Calculated properties

Within r2SCAN, the (140) surface plane of perovskite CdHfO3 is found to have a surface energy of 1.39 J/m².
CaCdP4Si2 (I-4) was studied in r2SCANh, where its static permittivity equals 14.1.
The (115) surface plane of Ge4LuZr (Amm2) was studied in r2SCAN, where its surface energy equals 1.39 J/m².
Within r2SCAN, Li4Nb2O5 (Cmmm) is found to have an energy of formation of -2.20 eV per atom.
La4Bi2Te (I4/mmm) was studied in PBEsol, where its bulk modulus equals 55 GPa.
Within r2SCAN, GaIrO6Sr2 (C2/m) is found to have a computed band gap of 0.00 eV.
AgBa8Ga2 (C2/m) was studied in r2SCAN+rVV10 (remark: the magnetic order is undecided), where its largest atomic moment equals 0.05 μB, its magnetisation equals 0.01 T and its size of the spin polarisation at Fermi level equals 12 %.
Within r2SCAN+rVV10, monazite-type BiO4P (P2_1/c) is found to have a net moment of 0.00 μB per atom.
KLaO2 (R-3m) was studied in HSEsol, where its energy of formation equals -2.75 eV per atom.
kesterite-type Cu2SiTe4Zn (temperature: 600, bands: hse06, carriers: electrons, doping: 19) was studied in phonons at Γ and the response to a field (r2SCAN+rVV10), where its static permittivity, as AMSET was given it equals 12.4 and its polar phonon's effective energy equals 26 meV.
Within r2SCAN, the (10-11) surface plane of CuGeS7Sm3 (P6_3) is found to have a surface energy of 0.77 J/m².
Within r2SCAN, the (100) surface plane of CaGe4O9 (C2) is found to have a surface energy of 1.16 J/m².
Cu3Mn4O12Sr (Im-3) was studied in r2SCAN+U with the gap of HSE06, with independent particles, where its film's extinction coefficient k at 193 nm equals 1.70 and its film's refractive index n at 193 nm equals 1.57.
Sc3Ga4 (Immm) was studied in r2SCAN+rVV10, where its ratio of the second-greatest to the greatest of the three principal plasma energies equals 0.67, its share of sunlight that a flat surface absorbs equals 45 %, its transmittance of daylight through a film 10 nm thick equals 28 %, its plasmonic quality −ε1/ε2 at 633 nm equals 0.00, its reflectance at 633 nm equals 51 % and its contrast of the reflectance between polarisations at 633 nm equals 9 points.
The (310) surface plane of Ce5O12Ti2 (C2/m) was studied in r2SCAN, where its work function equals 3.39 eV.
Within r2SCAN, CTaW (P3m1) is found to have a volume of 13.1 Å³ per atom.